According to PBE+D3(BJ), a 2D form of hafnia (space group P-3m1, no. 164) (3-layer) has a mean distance to the nearest neighbour of 2.099 Å, a height between the outermost atoms of 11.30 Å and a mean spacing of the layers of 4.682 Å.

At the DFT-PBEsol level, the (11-20) facet of Pd2AuSn2 (space group P3m1, no. 156) (film 6.7 angstroms in thickness) shows a mean distance to the nearest neighbour of 2.683 Å, a distance between the film's outermost nuclei of 4.724 Å and a shortest distance between two atoms of 2.624 Å.

According to DFT-r2SCAN, the (010) facet of GaAlS3 (space group Cc, no. 9) (film 6.4 angstroms in thickness) has a mean distance to the nearest neighbour of 2.233 Å and a distance between the film's outermost nuclei of 4.901 Å.

At the DFT-PBEsol level, a 2D form of Mg3BrCl5 shows a mean distance to the nearest neighbour of 2.513 Å, a height between the outermost atoms of 2.932 Å, a lattice constant a of 6.315 Å, a mean distance from Cl to its 3 nearest neighbours of 2.501 Å and a mean distance from Br to its 3 nearest neighbours of 2.646 Å.